Simulation summary

According to r2SCAN ΔSCF on r2SCAN+rVV10 geometries, a C atom (bonded to H and 2 C) of intact adsorbed hexafluoroacetylacetone (enol) on hydroxylated wurtzite ZnO(0001), with 5.6 bridging OH per nm² (coverage 0.92 per nm²) (remark: its lab check passed, but had no case like this; the slab has an unscreened polarization field; the slab's own field lowers the top's lines by roughly 0.2 eV against the substrate's; a bond of the surface opens) has a C 1s binding energy (referenced to the vacuum level of the adsorbate-free surface, calibrated to one measured line) of 287.36 eV.
According to RPBE ΔSCF on r2SCAN+rVV10 geometries, a C atom (bonded to 3 F, and to Si of the surface) of intact adsorbed CF3 on clean C54-TiSi2(001) slab (coverage 0.64 per nm²) (remark: its lab check passed, but had no case like this; the thin slab distorts; the surface is metastable, as it has a lower form) has a C 1s core-level binding energy relative to EF (calibrated against one experimental peak) of 290.42 eV.
At the PBEsol ΔSCF on r2SCAN+rVV10 geometries level, a C atom (in C4H12O4Ti; bonded to 3 H and O; C-O 1.42 Å) of reacted Ti(OMe)4 (turned into C4H13O5Ti (with OH from the slab, on Si)) on Si(100)-(2×1), with one OH and one H on each dimer, and every OH on the same side of the row (coverage 0.85 per nm²) (remark: its lab check passed, but had no case like this; the surface is metastable, as it has a lower form; other products may be lower) shows a C 1s binding energy (referenced to the vacuum level of the adsorbate-free surface, calibrated to one measured line) of 290.59 eV.
According to PBEsol ΔSCF on r2SCAN+rVV10 geometries, a C atom (in C9H9O3Ru; bonded to 2 H and C, and to Pt of the surface) of the adsorbed product of the step Ru(dmbd)(CO)3 → C9H9O3Ru* + H* (Ru(dmbd)(CO)3 dissociates at a C-H bond of one of the diene's methyls; dmbd = 2,3-dimethylbutadiene) on (2×2) phase of fcc-site O on Pt(111) at 1/4 ML coverage (coverage 0.94 per nm²) (remark: its lab check passed, but had no case like this; the program warned about the relaxation's electronic state; the product may have lower forms) has a C 1s core-level binding energy relative to EF (calibrated against one experimental peak) of 283.35 eV.